Computed values

DFT-LDA gives trigonal Sn2Bi2Te5 in #164 a hole effective mass m_h* harmonically averaged over directions of 0.157 m_0, a G_Hill of 27.59 GPa, a Hill-averaged Young's modulus of 68.01 GPa, an elastic stiffness constant C11 of 85.02 GPa and an elastic stiffness constant C12 of 20.11 GPa. MGGAC gives monoclinic AuBO2 in #15 a hole effective mass m_h* harmonically averaged over directions of 1.935 m_0. AK13 predicts that hexagonal Ba3MgO4 in #194 has a hole effective mass m_h* harmonically averaged over directions of 1.035 m_0. HSE12 predicts that monoclinic Cs5RbCl2Br4 in #12 (remark: doubtful) has a hole effective mass m_h* harmonically averaged over directions of 1.800 m_0. DFT (PBEsol) predicts that tetragonal RbNaMgSe2 in #119 has a hole effective mass m_h* harmonically averaged over directions of 1.106 m_0, a G_Hill of 8.63 GPa, a Hill-averaged Young's modulus of 22.67 GPa, an elastic stiffness constant C11 of 47.10 GPa and an elastic stiffness constant C12 of 11.00 GPa. r2SCAN meta-GGA predicts that monoclinic Li2ZnIn2Se4S in #8 has a hole effective mass m_h* harmonically averaged over directions of 0.478 m_0, a G_Hill of 18.17 GPa, a Hill-averaged Young's modulus of 47.42 GPa, a Voigt-Reuss-Hill Poisson ratio ν_VRH of 0.305 and a longitudinal sound speed in the polycrystalline material of 3.834 km/s. mTASK predicts that monoclinic OsRuFe2P8 in #12 (remark: doubtful) has a hole effective mass m_h* harmonically averaged over directions of 0.372 m_0. TPSS gives tetragonal Sr2HFCl2 in #115 (remark: doubtful) a hole effective mass m_h* harmonically averaged over directions of 1.829 m_0.